First-principles data

When the electron-attachment-induced fragmentation of vapor-phase SiHBrI$_{2}$ into SiHI$_{2}$⁻ and neutral Br is calculated with r2SCAN-D4//ωB97X-D3(BJ) (remark: not checked against measurements), the thermochemical threshold E$_{th}$(0 K) is 1.06 eV.
When the aqueous equilibrium [Ti(OH)4(H2O)2] + C4H6O6 ⇌ [Ti(C4H4O6)(OH)2(H2O)2] + 2 H2O (ligand, in any protonation state: L-tartrate) is calculated with PBE0-D3(BJ)/SMD//B3LYP-D4 with 12 explicit outer waters (remark: not checked against measurements, and ωB97M-V/SMD's mean absolute error on binding constants is 1.8 log units), the log_10 K (25 °C) is 11.8.
We ran ωB97M-V/SMD//B3LYP-D4 with 12 explicit outer waters on aqueous C6H6N3⁺ (singlet, protonated at ring N ×2; ligand, in any protonation state: benzotriazole) and found that its average summed intrinsic atomic orbital charge of the outer-sphere waters is 0.20 e.
We ran r2SCAN on a vacancy of Si next to interstitial H in α-quartz SiO2 (P3221) (charge -1, C1 symmetry, local vibrational mode: the 2nd highest of 3, in a phonon gap) (remark: its lab check passed, but had no case like this; may depend on the cell's size and k-points) and found that its vibrational frequency in the harmonic approximation is 1022 cm⁻¹.
When polar orthorhombic Hf$_{0.5}$Zr$_{0.5}$O$_{2}$ with Ce substituting for 6.25% of the cations (film orientation (001), -2% biaxial strain, single quasi-random Hf$_{15}$Zr$_{15}$Ce$_{2}$O$_{64}$ supercell, lowest unconstrained path located for switching 32 formula units) is calculated with HSE06 on r2SCAN+rVV10 geometries (remark: not checked against measurements), the ΔE$_{sw}$ (switching barrier) is 36.7 meV per formula unit.
When gaseous NiCl2(NH3) (name: amminedichloronickel) is calculated with binary-encounter-Bethe (BEB) theory on Hartree-Fock orbitals with an ωB97M-V threshold (remark: not checked against measurements; Hartree-Fock's electronic state may differ from DFT's), the total ionization cross section at an incident electron energy of 12 eV is 0.224 Å², the total ionization cross section at an incident electron energy of 15 eV is 1.83 Å², the total ionization cross section at an incident electron energy of 20 eV is 4.39 Å², the total ionization cross section at an incident electron energy of 30 eV is 7.97 Å², the total ionization cross section at an incident electron energy of 50 eV is 11.0 Å² and the total ionization cross section at an incident electron energy of 70 eV is 11.8 Å².
We ran transition-state theory on rev-vdW-DF2//r2SCAN+rVV10 on the reaction HfCp(NMe2)3 → Hf(C5H5)(NMe2)2* + NMe2* (HfCp(NMe2)3 = (cyclopentadienyl)tris(dimethylamido)hafnium) at a full inhibitor layer of pyrrole (bound by pyrrole → C4H4N* + ½ H2; 4.0 per nm²), less one molecule per cell, on clean copper (111) surface (surface cell area 1.48 nm², p = 10 Pa) (remark: not checked against measurements; a surface atom is drawn up, over an unknown barrier; from a constrained structure, not a true saddle; the inhibitors move aside, over an unknown barrier; with estimated vibrations) and found that its log10 k$_{fwd}$ (k$_{fwd}$ in s⁻¹, adsorbed reactant) at 250 °C is -5.1.
When the reaction SiH2* → SiH* + H* (decomposition of an adsorbed fragment; the group's H moves to a surface Si atom that is two bonds from its site) bridging the two atoms of one dimer (Si and Si) on otherwise clean Si(001)-2×1 with an in-plane strain of +3.0% (2.51 nm² supercell) is calculated with r2SCAN+rVV10 (remark: a bare dimer is flat rather than buckled in some state; on this stretched face a flat dimer may be lower; the path was followed in a higher electronic state), the change in the calculated reaction energy on including ZPE is -0.02 eV.
We ran r2SCAN ΔSCF on r2SCAN+rVV10 geometries on a Si atom (in C6H19N2Si, which has no bond to the surface; bonded to 2 N and 2 C) of reacted SiMe2(NMe2)2 (turned into C6H19N2Si (with H from the slab, with no bond to the surface)) on Ru(0001), with a full layer of H in fcc hollows (coverage 0.99 per nm²) (remark: its lab check passed, but had no case like this; other products may be lower; the hole is probably overscreened in this small cell; a charge-transfer final state, so the main line may lie higher) and found that its BE(Si 2p3/2) relative to the Fermi edge with single-line experimental calibration is 103.06 eV.
When a free-standing (100) slab of polar orthorhombic (Pca21) HfO$_{2}$ with 4 cation layers (polar c axis, bare surfaces) is calculated with r2SCAN+rVV10 (remark: the same calculation in HSE06 missed its lab check; the k-mesh can miss a band edge), the ionisation energy from the bulk band edge (mean of both faces) is 7.94 eV.
When the reactant complex of the gas-phase abstraction TiBr4 + H → TiBr3 + HBr (doublet) is calculated with PW6B95-D3(BJ)//ωB97X-D3(BJ) (remark: not checked against measurements), the H(298 K) − ΣH(free reactants, 298 K) is -1.4 kJ mol⁻¹.
When a (0 1 0)-oriented ZrSi$_{2}$ surface (#63) (outer planes as cut: Si/Zr/Si2/Zr at depths of 0.0/0.8/2.9/5.0 Å, axes: 3.7 × 14.8 × 3.7 Å) is calculated with RPBE//rev-vdW-DF2 (remark: not checked against measurements), the surface energy is 1.6 J/m^2.
When Ni diffusion along the Σ3 (111)[1-10] symmetric tilt grain boundary in bcc W is calculated with RPBE (remark: the same calculation in r2SCAN missed its lab check), the [1-10] diffusion activation energy, migration plus any defect formation is 2.40 eV, the [11-2] diffusion activation energy, migration plus any defect formation is 2.40 eV, the activation energy in the easiest direction minus the bulk value is -2.13 eV and the E$_{a}$,gb(min) − E$_{a}$,bulk + ΔE$_{seg}$ is -3.82 eV.
When OH/Ti$_{5}$Si$_{3}$(0001), Si/Ti-terminated surface (supercell area of 1.44 nm²) is calculated with rev-vdW-DF2 (remark: not checked against measurements; the surface itself rearranges; the program warned about an electronic state), the mean energy of formation per adsorbate from H$_{2}$O(g) and H$_{2}$(g) at 10.4 per nm² is -1.22 eV and the mean energy of formation per adsorbate from H$_{2}$O(g) and H$_{2}$(g) at 14.6 per nm² is -1.05 eV.
We ran HSE06 on r2SCAN geometries on an O atom (bonded to 4 In; 3.64 Å from the defect) at interstitial H (charge +1; as a hydroxyl; nearest metals In at 2.4 Å, In at 2.6 Å, In at 2.8 Å, In at 2.9 Å and In at 3.4 Å) in amorphous 3:1:2 indium-gallium-zinc oxide (remark: such values missed their lab check; a learned potential made the glass) and found that its oxygen-17 quadrupolar coupling C_Q is -2.53 MHz.
We ran rev-vdW-DF2 on Al(C$_{2}$H$_{5}$)$_{2}$* → Al(C$_{2}$H$_{5}$)* + C$_{2}$H$_{5}$* on Al/Ni-terminated NiAl(110) (remark: this method missed its lab check; the saddle has no imaginary mode on a rigid slab) and found that its transition-state energy relative to the adsorbed reactant is 0.43 eV.
When TaPd2 (Immm) (averaged over orientations, single crystal with fully diffuse surfaces) is calculated with PBEsol + a Boltzmann size-effect model (remark: not checked against measurements; its bulk resistivity comes from a calculation that missed its lab check), the resistivity of a 5 nm wide square wire at 295 K is 41.5 μΩ·cm, the resistivity of a 10 nm wide square wire at 295 K is 28.8 μΩ·cm, the resistivity of a 20 nm wide square wire at 295 K is 22.3 μΩ·cm and the resistivity of a 50 nm wide square wire at 295 K is 18.4 μΩ·cm.
We ran B2GP-PLYP-D3(BJ)//ωB97X-D3(BJ) on the gas-phase ion-pair formation e⁻ + BF3(py) → BF2(py)⁺ + F⁻ + e⁻ (py: pyridine) (remark: not checked against measurements) and found that its thermochemical threshold E$_{th}$(0 K) is 8.32 eV.
We ran HSE06 on r2SCAN geometries on an O atom (bonded to 1 Ga and 3 Zn; 3.18 Å from the defect) at interstitial H (charge -1; as a hydroxyl; nearest metals Ga at 2.4 Å, Zn at 2.5 Å, Zn at 2.6 Å, Zn at 2.7 Å and Ga at 2.9 Å) in amorphous 1:3:6 indium-gallium-zinc oxide (remark: such values missed their lab check; a learned potential made the glass; metals trap two of the electrons, and in HSE06 such forms are almost never as stable as charge +1; includes a lasting rearrangement of the glass) and found that its oxygen-17 quadrupolar coupling C_Q is 3.57 MHz.
We ran scalar-relativistic r2SCAN on a neutral B atom interacting with a neutral Cr atom in vacuum (best candidate found for the electronic ground state) and found that its energy separation of the two lowest-lying electronic configurations found at an internuclear distance of 1.1 Å is 0.72 eV, its energy separation of the two lowest-lying electronic configurations found at an internuclear distance of 1.2 Å is 0.39 eV, its energy separation of the two lowest-lying electronic configurations found at an internuclear distance of 1.3 Å is 0.32 eV, its energy separation of the two lowest-lying electronic configurations found at an internuclear distance of 1.4 Å is 0.37 eV, its energy separation of the two lowest-lying electronic configurations found at an internuclear distance of 1.5 Å is 0.42 eV and its energy separation of the two lowest-lying electronic configurations found at an internuclear distance of 1.6 Å is 0.07 eV.
When a neutral Ca atom interacting with a neutral Sr atom in vacuum (ΔE = E$_{pair}$ − ΣE_atom, lowest electronic state identified) is calculated with scalar-relativistic MP2 (remark: not checked against measurements), the interaction energy at a separation of 1.5 Å is 26.12 eV, the interaction energy at a separation of 1.6 Å is 19.37 eV, the interaction energy at a separation of 1.8 Å is 11.26 eV, the interaction energy at a separation of 2 Å is 7.172 eV, the interaction energy at a separation of 2.2 Å is 4.889 eV and the interaction energy at a separation of 2.4 Å is 3.687 eV.
We ran rev-vdW-DF2 on solid GeBr4 (molecular crystal, space group Pa-3, 8 formula units per primitive cell) (remark: this method missed its lab check on differences between like compounds; melting and decomposition are ignored; this functional's sublimation energies depend on the pseudopotentials) and found that its base-10 logarithm of the vapor pressure in Pa at -50 °C is -0.8, its base-10 logarithm of the vapor pressure in Pa at 0 °C is 1.8, its base-10 logarithm of the vapor pressure in Pa at 25 °C is 2.8, its base-10 logarithm of the vapor pressure in Pa at 50 °C is 3.6 and its temperature for a sublimation pressure of 1 Torr is 281 K.
We ran PBE0-D3(BJ) on the gas-phase reaction Zn(OEt)2 + H2S → Zn(OEt)(SH) + EtOH (remark: not checked against measurements) and found that its ΔH(298 K) of reaction is -63.6 kJ mol⁻¹ and its ΔS$_{rxn}$ at 298 K and 1 bar is 31 J/(mol K).
When SiF$_{3}$CH$_{3}$(ads) on Si-terminated MoSi$_{2}$(112), tetragonal phase is calculated with rev-vdW-DF2, the ΔZPE_ads is 0.01 eV, the net Bader charge of the adsorbate is -0.06 e, the Δφ on adsorption at 1.24 nm² per adsorbate is 0.13 eV and the largest harmonic frequency of the adsorbed species is 3032 cm⁻¹.
When the point defect $\mathrm{V_{Ge}}$ in Ge-I (at the measured lattice, charge -1, spin 1/2, about Cs symmetry, nucleus: Ge with 4 Ge at 2.45 to 2.49 Å, 2.49 Å from the atom with the most spin, mean of 2 alike) is calculated with HSE06 (remark: probably depends on the cell's size; sensitive to the k-mesh; rough, as it's sensitive to the k-mesh; the isotropic part lacks core polarization), the ⁷³Ge principal hyperfine coupling constant of smallest magnitude is -2.87 MHz, the intermediate-magnitude principal value of the ⁷³Ge hyperfine tensor is -3.66 MHz and the ⁷³Ge A-tensor eigenvalue of largest magnitude is -10.1 MHz.
When the point defect $\mathrm{V_{Si}}$ in Pd$_{2}$Si (#189) (Wyckoff position 1b (Si)) is calculated with r2SCAN + defect scattering theory (remark: not checked against measurements; the crystal distorts easily, so it may depend on the cell; may not be converged with the cell's size), the average residual resistivity per at.% over crystal directions, dilute limit is 33.3 μΩ cm per at.%, the a-axis residual resistivity per atomic percent in the dilute limit is 36.3 μΩ cm per at.% and the c-axis residual resistivity per atomic percent in the dilute limit is 27.3 μΩ cm per at.%.
When CHCHC adsorbate on the silicon-terminated (111) face of TiSi$_{2}$ in the C54 structure is calculated with rev-vdW-DF2 (remark: this method missed its lab check), the E$_{form}$ using CH$_{4}$ gas and H$_{2}$ gas as references is 3.59 eV.
When the gas-phase dissociation SiMe(OEt)⁻ → SiMe + OEt⁻ is calculated with ωB97M-V//ωB97X-D3(BJ) (remark: not checked against measurements; more diffuse functions might bind the anion more; the ion is at best metastable), the energy change on dissociation at 0 K is 3.16 eV.
When a vacancy on the O sublattice at the 180° ferroelectric domain wall on (010) in polar orthorhombic (Pca2₁) ZrO$_{2}$ (locally Pbca, tetragonal mode reversed, no shift of the polar layers, q = 0, 3-coordinate O site, defect at (0.25, 0.75, 0.25) in the nonpolar parent cell, 54 Å² of wall per defect) is calculated with r2SCAN on r2SCAN+rVV10 geometries (remark: not checked against measurements), the binding energy of the defect to the domain wall, positive for attraction is 0.015 eV and the magnitude of the defect energy difference between the two domains is 0.001 eV.
We ran ωB97X-D3(BJ) on gaseous TiCl3(NHMe) (name: trichloro(methylamido)titanium) and found that its length of the shortest bond between central Ti and ligand Cl is 2.179 Å, its center-to-ligand d$_{max}$(Ti–Cl) is 2.194 Å, its interatomic distance d(Ti-N) is 1.819 Å, its smallest angle subtended at titanium by two bonded chlorine atoms is 109 deg, its widest angle at titanium between two Ti–Cl bonds is 113 deg and its angle between the Ti–Cl and Ti–N bonds is 107 deg.
When the EDA-assisted Si–Si hydrolysis step in aqueous silicon etching (cluster model SiH(SiH$_{3}$)$_{2}$-SiH$_{3}$) (plus 3 explicit H2O, etchant conc. 1 M, proceeding associatively) is calculated with ωB97M-V/C-PCM//B3LYP-D4 (remark: this method missed its lab check), the relative Gibbs energy of the post-reaction complex (25 °C, separated reactants as zero) is -28.0 kJ mol⁻¹.
We ran RPBE + defect scattering theory on the point defect $\mathrm{In_{Cu}}$ in CuAl$_{2}$ (#140) (remark: not checked against measurements) and found that its average residual resistivity per at.% over crystal directions, dilute limit is 1.09 μΩ cm per at.%.